Sc-site Ta (12-fold site) in MoSc6As2 (P-62m) (1/18 substitution) was studied in r2SCAN+rVV10 (remark: doubtful: it includes the strain energy of another functional's geometry), where its ΔE_sub equals 0.67 eV.
S-site Se (site 1 of 2) in Ni3Cs2S4 (P63/mmc) (1/16 substitution) was studied in DFT-PBEsol, where its ΔE_sub equals 0.36 eV.